Simulation summary

Task: estimate the r2SCAN result for the titanium indium nitride Ti3InN [Pm-3m] (+1.5% uniaxial strain parallel to [001]).
Answer: strain energy Es -2.474 meV/atom and tension-positive uniaxial stress -1.798 GPa

Task: estimate the LDA result for YTeBr [Pmmn] (+2% biaxial strain in the (001) plane, other dimensions held).
Answer: strain energy Es 7.884 meV/atom and ⟨σ∥⟩ (tension positive) 1.857 GPa

Q: What does PBEsol give for ordered Cs0.5RbK0.5S [P-4m2] (+2.4% uniaxial strain parallel to [100])?
A: The strain energy Es is 1.187 meV/atom and the tension-positive uniaxial stress is 0.420 GPa.

Task: estimate the OFR2 result for the molybdenum nitride MoN2 [P-6m2] ((0001)-plane biaxial strain: -1%).
Answer: strain energy Es 4.154 meV/atom and ⟨σ∥⟩ (tension positive) -6.715 GPa

Task: estimate the PBEsol result for Na2PbSnCl6 [R3] (-3% uniaxial strain along [0001]).
Answer: strain energy Es 1.011 meV/atom and tension-positive uniaxial stress -0.375 GPa

Q: What does r2SCAN give for ScAl4N5 [I-4m2] (-0.75% uniaxial strain along [100])?
A: The strain energy Es is 0.629 meV/atom and the tension-positive uniaxial stress is -2.227 GPa.

Task: estimate the PBEsol+D3 result for SnSTe [I2_12_12_1] (-3% strain along [100], no Poisson relaxation) (remark: doubtful: it relaxed to a cell whose proportions differ from the given one's by over 8%).
Answer: strain energy Es 4.198 meV/atom and tension-positive uniaxial stress -1.443 GPa

Task: estimate the MACE-MPA-0 (machine-learned potential) result for the Ti-Au compound TiAu2 [I4/mmm] ((100)-plane biaxial strain: -1.2%).
Answer: strain energy Es 2.822 meV/atom and ⟨σ∥⟩ (tension positive) -2.084 GPa

Q: What does PET-OMat-S (machine-learned potential) give for Cu2GeSTe2 [Imm2] (+3% strain along [001], no Poisson relaxation)?
A: The strain energy Es is 4.438 meV/atom and the tension-positive uniaxial stress is 1.914 GPa.

Q: What does PET-OMat-S (machine-learned potential) give for Cd3In2GaP3Se3 [Cm] ((010)-plane biaxial strain: +1.6%)?
A: The strain energy Es is 4.494 meV/atom and the ⟨σ∥⟩ (tension positive) is 1.630 GPa.

Task: estimate the MACE-MPA-0 (machine-learned potential) result for In2BNP2 [Cm] (-0.75% uniaxial strain along [001]).
Answer: strain energy Es 0.144 meV/atom and tension-positive uniaxial stress -0.346 GPa

Task: estimate the PBEsol result for B4PAs2Sb [Pmm2] ((100)-plane biaxial strain: -0.5%).
Answer: strain energy Es 0.799 meV/atom and ⟨σ∥⟩ (tension positive) -1.760 GPa

Q: What does EAM (force field) give for Ag10PtAu [Fmmm] (+3% biaxial strain in the (100) plane, other dimensions held)?
A: The strain energy Es is 19.04 meV/atom and the ⟨σ∥⟩ (tension positive) is 5.529 GPa.

Q: What does CHGNet 0.3.0 (machine-learned potential) give for the iron silicide FeSi [Pm-3m] ((110)-plane biaxial strain: +1%)?
A: The strain energy Es is 1.568 meV/atom and the ⟨σ∥⟩ (tension positive) is 2.230 GPa.

Q: What does SevenNet-l3i5+D3(BJ) (machine-learned potential) give for Sr2ScO3Cl [P4/nmm] (-3% uniaxial strain parallel to [110])?
A: The strain energy Es is 7.370 meV/atom and the tension-positive uniaxial stress is -4.745 GPa.

Task: estimate the PET-OMAD-S+D3(BJ) (machine-learned potential) result for ordered Ga0.8Al0.2As0.6Sb0.4 [R3m] ((10-10) plane strained biaxially by +2.4%, remaining dimensions unchanged).
Answer: strain energy Es 12.30 meV/atom and ⟨σ∥⟩ (tension positive) 3.212 GPa

Q: What does HSE06 give for Cd2SnPbGe2P2As2 [P1] (+0.8% biaxial strain in the (100) plane)?
A: The strain energy Es is 0.969 meV/atom and the ⟨σ∥⟩ (tension positive) is 0.768 GPa.

Task: estimate the SevenNet-0 (machine-learned potential) result for delta-WN [P-6m2] ((10-10)-plane biaxial strain: -1%).
Answer: strain energy Es 3.847 meV/atom and ⟨σ∥⟩ (tension positive) -5.936 GPa

Task: estimate the r2SCAN result for 33R-SiC ((11-20)-plane biaxial strain: +1%).
Answer: strain energy Es 3.663 meV/atom and ⟨σ∥⟩ (tension positive) 5.604 GPa

Q: What does r2SCAN give for ordered CsO4I0.5Br0.5 [I-4m2] ((001)-plane biaxial strain: +0.5%)?
A: The strain energy Es is 0.098 meV/atom and the ⟨σ∥⟩ (tension positive) is 0.158 GPa.

Q: What does PBEsol give for Si4C3Ge [Pmm2] (+2% biaxial strain in the (001) plane, other dimensions held) (remark: doubtful)?
A: The strain energy Es is 11.41 meV/atom.

Q: What does r2SCAN give for ordered Hg0.125Zn0.875S0.75Te0.25 [P3m1] ((0001)-plane biaxial strain: +1%)?
A: The strain energy Es is 1.770 meV/atom and the ⟨σ∥⟩ (tension positive) is 1.237 GPa.

Task: estimate the PET-OMat-S+D3(BJ) (machine-learned potential) result for ordered BeSn0.5Ge0.5P2 [I-4] ((001)-plane biaxial strain: -0.5%).
Answer: strain energy Es 0.407 meV/atom and ⟨σ∥⟩ (tension positive) -0.730 GPa

Task: estimate the r2SCAN result for the cesium potassium gold antimonide Cs3K2AuSb2 [R-3m] ((0001)-plane biaxial strain: +2.4%).
Answer: strain energy Es 5.733 meV/atom and ⟨σ∥⟩ (tension positive) 0.878 GPa